With PET-OMat-S (machine-learned potential), we obtain for Ag2 Ni1 Sn1 (Pmn2_1) (biaxial ε_∥ = -2.4%, (010) plane) a cell volume per atom of 17 Å^3/atom.